crystal, space group, case, method, remark, result
YCu4Si3, "P4/mmm, #123", -, r2SCAN, -, magnetic moment per atom 0.00 μB/atom
AgTe3, "Im-3m, #229", -, r2SCAN, -, ΔE_f -0.01 eV atom⁻¹
Th3Cu2Ge4, "C2/m, #12", -, r2SCAN, -, ΔE_f -0.72 eV atom⁻¹
CaAlGe2, P-3m1, -, "r2SCAN, for the best-conducting or the mean polarisation", above a zero of ε1 at 0.35 eV that is too damped to count, lowest plasmon energy for the electric field along the most conductive direction or averaged over directions 14.67 eV
CaFe6Ga6, Immm, -, r2SCAN+DMFT at 600 K with a fixed double counting, -, relative change in resistivity for a tenfold reduction in the assumed scattering rate 8 %; paramagnetic-state power factor at 600 K from dynamical mean-field theory 0.2 μW/(cm K²); paramagnetic DMFT electronic thermal conductivity at 600 K 9.5 W/(m K)
ordered PdSe0.5S0.5, "P4_2, #77", -, r2SCAN+rVV10, -, ΔE_f -0.40 eV atom⁻¹
Y3MgIn2, "Cmmm, #65", -, r2SCAN, -, computed band-gap energy 0.00 eV
Fe6Co, "R-3m, #166", -, "Meep, on r2SCAN", -, dense-line contrast of the mask 93.9 %; mask ΔBF between two pitches 16.0 nm
Sr2SiS4, "P2_1, #4", -, r2SCAN, -, ε_∞ (r2SCAN) 4.43
Ba2ZnO3, C2/c, (11-1) surface, r2SCAN+rVV10, -, surface energy σ 0.90 J m⁻²
La3Al5O12 garnet, -, -, HSE06, -, computed minimum vertical gap between the valence and conduction bands 5.24 eV; computed electronic band gap E_g with SOC included 5.23 eV; ρ_calc 5.21 g/cm^3; decomposition energy (negative if stable) 55 meV atom⁻¹
In3CrF6, R-3, -, r2SCAN, the magnetic order is undecided, maximum atomic magnetic moment μ_max 2.42 Bohr magnetons; saturation magnetization 0.21 T; ferromagnetic stabilization energy relative to the lowest competing magnetic order 0.0 meV per magnetic atom